Calculated properties

| crystal | space group | method | volume [A^3/atom] |
|---|---|---|---|
| Au6CSi2 | P-62m | PBEsol | 16.3 |
| PbGe₂SiO₈ | C2, monoclinic | MACE-MPA-0 (machine-learned potential) | 16.8 |